DFT results

[MACE-MPA-0 (machine-learned potential)] Ni3Al2 [Fdd2] (remark: without LO-TO splitting): top zone-centre optical mode = 334 cm-1
[vdW-DF] IrZnGa₄ intermetallic [#140], neutral Zn vacancy, relative to the pure elements, supercell of 24 atoms (remark: doubtful: it includes the strain energy of another functional's geometry): energy of formation = 0.44 eV
[HSE] RbCuF3 [Cmmm], Na substituting for Rb, 1 in 6: DOS within ~0.4 eV of E_F = 0.154 states/eV per atom
[HSEsol] calcium aluminum bismuth oxide Ca₂AlBiO₆ [#14], (010) slab, film thickness 11.1 Å: conduction band minimum below the vacuum level = 4.92 eV
[GGA-PBEsol] L12 Ir₃Sc [#221]: DOS within ~0.4 eV of E_F = 0.923 states/eV per atom
[HISS] γ-MnO₂ [#12], (001) slab, film thickness 6.0 Å (remark: not the ground state): maximum site-projected spin moment = 2.772 Bohr magnetons
[WC] Hg₂SeTe [#122], (110) slab, film thickness 9.0 Å: theoretical minimum direct band gap = 0.905 eV
[optPBE-vdW] Pt₂NiAg intermetallic [#123], (110) slab, film thickness 5.8 Å: net magnetization = 0.24 Bohr magnetons per atom
[HSE] Ga₃Al₃PAs₅ [#146]: median of the energy distribution of optical transitions = 5.161 eV
[PET-OMAD-S (machine-learned potential)] magnesium zinc sulfide MgZnS₂ [#122], (110) slab, film thickness 3.9 Å: surface energy γ = 0.47 J/m²
[SCAN+rVV10] Sc₃PdNi₂ intermetallic [#123]: DOS within ~0.2 eV of E_F = 0.579 states/eV per atom
[PET-OMAD-S (machine-learned potential)] NbPt₄Pd₂ intermetallic [#12]: lowest zone-center optical phonon frequency (negative if imaginary) = 94.56 cm-1
[r²SCAN] In4Al3P3As4 [Cm], Si substituting for Al (site 2 of 3), 1 in 9: cell length a = 7.155 Å, unit-cell edge length b = 4.135 Å, c-axis length = 23.65 Å, mean dopant–neighbour distance over the 4 closest atoms = 2.391 Å, atomic volume change ΔΩ/Ω_0 = 0.049 %
[LDA] neptunium arsenide NpAs₂ [#129], (100) slab, film thickness 5.9 Å: DOS within ~0.2 eV of E_F = 3.172 states/eV per atom, spin polarization near the Fermi level = 65.74 %, maximum site-projected spin moment = 3.483 Bohr magnetons
[BEEF-vdW] In₄HgP₄S [#160], As-for-S substitution, 1 in every 4 substituted (remark: doubtful: it includes the strain energy of another functional's geometry): ΔE_sub = 1.60 eV
[GGA-PBEsol] ZrTiZnGa intermetallic [#119], (100) slab, film thickness 4.1 Å: DOS within ~0.2 eV of E_F = 1.929 states/eV per atom